Computed values

Formula  Symmetry  Functional  Result
Ca1 Cu1 Si1 Y1  F4̄3m  DFT (PBEsol)  stiffness matrix element C44 46.06 GPa; isotropically averaged Drude plasma energy 3.633 eV; ⟨ρλ⟩ (orientational average) 20.58 10⁻¹⁶ Ω m²; Hill-averaged Poisson ratio 0.257; longitudinal wave speed c_L in a polycrystal 5.203 km/s; v_t (polycrystal) 2.974 km/s
Al1 Cu2 Ta1  P4/mmm  DFT (PBEsol)  stiffness matrix element C44 127.1 GPa; Hill-averaged Poisson ratio 0.315; longitudinal wave speed c_L in a polycrystal 5.081 km/s; v_t (polycrystal) 2.641 km/s; Debye temperature from elastic constants 368.6 K
Ag1 In1 Se4 Zn2  I4̄2m  PET-MAD-S 1.6 (machine-learned potential)  stiffness matrix element C44 27.59 GPa; Hill-averaged Poisson ratio 0.338; longitudinal wave speed c_L in a polycrystal 3.835 km/s; v_t (polycrystal) 1.899 km/s; Debye temperature from elastic constants 216.4 K
Ag1 Ti1 Zr1  P4/mmm  SevenNet-l3i5 (machine-learned potential)  stiffness matrix element C44 55.70 GPa; Hill-averaged Poisson ratio 0.379; longitudinal wave speed c_L in a polycrystal 4.609 km/s; v_t (polycrystal) 2.036 km/s; Debye temperature from elastic constants 254.9 K
Cu4 In1 O8 Y3  R3̄m  DFT (PBEsol)  stiffness matrix element C44 14.44 GPa; maximum zone-centre phonon frequency ω_max of the modelled cell 665.8 cm⁻¹; ΔE_mix vs. R3̄m YCuO₂ and R3̄m InCuO₂ 21.05 meV per atom; Hill-averaged Poisson ratio 0.378; longitudinal wave speed c_L in a polycrystal 5.673 km/s; v_t (polycrystal) 2.512 km/s
Cd3 Hg1 S2 Te2  P3m1  MACE-MPA-0 (machine-learned potential)  stiffness matrix element C44 11.69 GPa; Hill-averaged Poisson ratio 0.347; longitudinal wave speed c_L in a polycrystal 3.167 km/s; v_t (polycrystal) 1.534 km/s; Debye temperature from elastic constants 162.4 K
Cu1 Ti1 Y1  P4/nmm  MACE-MPA-0 (machine-learned potential)  stiffness matrix element C44 27.17 GPa; Hill-averaged Poisson ratio 0.368; longitudinal wave speed c_L in a polycrystal 4.108 km/s; v_t (polycrystal) 1.878 km/s; Debye temperature from elastic constants 228.9 K
Ca2 Ir3 Si1  R3̄m  PET-MAD-S 1.6 (machine-learned potential)  stiffness matrix element C44 57.98 GPa; Hill-averaged Poisson ratio 0.292; longitudinal wave speed c_L in a polycrystal 4.820 km/s; v_t (polycrystal) 2.612 km/s; Debye temperature from elastic constants 336.2 K
Ti1 W3  Fm3̄m  DFT (r2SCAN)  stiffness matrix element C44 85.93 GPa; Hill-averaged Poisson ratio 0.343; longitudinal wave speed c_L in a polycrystal 4.950 km/s; v_t (polycrystal) 2.421 km/s; Debye temperature from elastic constants 322.4 K
Ba1 C2 Co2  I4/mmm  PET-OMat-S (machine-learned potential)  stiffness matrix element C44 52.88 GPa; Hill-averaged Poisson ratio 0.219; longitudinal wave speed c_L in a polycrystal 5.755 km/s; v_t (polycrystal) 3.452 km/s; Debye temperature from elastic constants 475.2 K
In1 Pd2 Sr1  R3̄m  MACE-MPA-0 (machine-learned potential)  stiffness matrix element C44 16.18 GPa; Hill-averaged Poisson ratio 0.280; longitudinal wave speed c_L in a polycrystal 3.301 km/s; v_t (polycrystal) 1.825 km/s; Debye temperature from elastic constants 208.3 K
N6 Nb3 Ta2 V1  P6̄m2  PET-OMat-S (machine-learned potential)  stiffness matrix element C44 143.7 GPa; Hill-averaged Poisson ratio 0.285; longitudinal wave speed c_L in a polycrystal 7.294 km/s; v_t (polycrystal) 3.998 km/s; Debye temperature from elastic constants 605.8 K
In1 Ru2 Zr1  Fm3̄m  DFT-LDA  stiffness matrix element C44 94.76 GPa; Hill-averaged Poisson ratio 0.332; longitudinal wave speed c_L in a polycrystal 5.493 km/s; v_t (polycrystal) 2.758 km/s; Debye temperature from elastic constants 364.5 K
Li2BaCaAs2  P-3m1  PET-OMat-S (machine-learned potential)  stiffness matrix element C44 31.34 GPa; Hill-averaged Poisson ratio 0.206; longitudinal wave speed c_L in a polycrystal 4.489 km/s; v_t (polycrystal) 2.730 km/s; Debye temperature from elastic constants 311.6 K
Al2 Ca1 P2  R3̄m  SevenNet-0 (machine-learned potential)  stiffness matrix element C44 28.27 GPa; Hill-averaged Poisson ratio 0.306; longitudinal wave speed c_L in a polycrystal 7.046 km/s; v_t (polycrystal) 3.722 km/s; Debye temperature from elastic constants 444.7 K
ordered Si₀.₁Ge₀.₉  R3m  MACE-MPA-0 (machine-learned potential)  stiffness matrix element C44 38.16 GPa; Hill-averaged Poisson ratio 0.258; empirical-model Hv 6.523 GPa; longitudinal wave speed c_L in a polycrystal 5.190 km/s; v_t (polycrystal) 2.965 km/s; Debye temperature from elastic constants 344.7 K
LaFeSi3  I4mm  PET-OMat-S (machine-learned potential)  stiffness matrix element C44 59.47 GPa; Hill-averaged Poisson ratio 0.258; longitudinal wave speed c_L in a polycrystal 5.985 km/s; v_t (polycrystal) 3.419 km/s; Debye temperature from elastic constants 439.0 K
Al2 As2 Ga1 Sb1  P3m1  DFT (PBEsol)  stiffness matrix element C44 31.16 GPa; Hill-averaged Poisson ratio 0.265; empirical-model Hv 5.266 GPa; longitudinal wave speed c_L in a polycrystal 4.973 km/s; v_t (polycrystal) 2.812 km/s; Debye temperature from elastic constants 319.3 K
Ga1 O3 Si1  P3̄1m  MACE-MPA-0+D3(BJ) (machine-learned potential)  stiffness matrix element C44 32.38 GPa; Hill-averaged Poisson ratio 0.305; longitudinal wave speed c_L in a polycrystal 7.457 km/s; v_t (polycrystal) 3.951 km/s; Debye temperature from elastic constants 581.0 K
La1 Na1 Te2  R3m  PET-MAD-S 1.6 (machine-learned potential)  stiffness matrix element C44 2.98 GPa; Hill-averaged Poisson ratio 0.358; longitudinal wave speed c_L in a polycrystal 2.895 km/s; v_t (polycrystal) 1.363 km/s; Debye temperature from elastic constants 138.6 K
Ga1 In1 Te4 Zn1  I4̄  MACE-MPA-0 (machine-learned potential)  stiffness matrix element C44 21.69 GPa; Hill-averaged Poisson ratio 0.276; longitudinal wave speed c_L in a polycrystal 3.104 km/s; v_t (polycrystal) 1.728 km/s; Debye temperature from elastic constants 178.2 K
Al1 Ga3 P3 Sb1  P3m1  DFT (PBEsol)  stiffness matrix element C44 33.11 GPa; Hill-averaged Poisson ratio 0.274; empirical-model Hv 5.873 GPa; longitudinal wave speed c_L in a polycrystal 5.431 km/s; v_t (polycrystal) 3.033 km/s; Debye temperature from elastic constants 358.0 K
Cl4 Cu2 Zn1  P4̄2m  PET-OMat-S (machine-learned potential)  stiffness matrix element C44 17.70 GPa; Hill-averaged Poisson ratio 0.315; longitudinal wave speed c_L in a polycrystal 3.429 km/s; v_t (polycrystal) 1.782 km/s; Debye temperature from elastic constants 210.9 K
Co1 Nb1 Ni1 Si2  I4̄m2  PET-OMat-S (machine-learned potential)  stiffness matrix element C44 90.51 GPa; Hill-averaged Poisson ratio 0.301; longitudinal wave speed c_L in a polycrystal 6.733 km/s; v_t (polycrystal) 3.594 km/s; Debye temperature from elastic constants 509.2 K